First-principles data

* orthorhombic Fr2BiP2 (Fmmm, #69): r2SCAN meta-GGA hole mass (harmonic mean over directions) 0.670 m_e
* triclinic CuAgAl2S2Se2 (P1, #1): DFT (PBEsol) hole mass (harmonic mean over directions) 0.483 m_e, shear modulus (Hill average) 25.61 GPa, Young's modulus (Hill average) 68.87 GPa, Poisson's ratio (Hill average) 0.345, longitudinal speed of sound in a polycrystal 4.929 km/s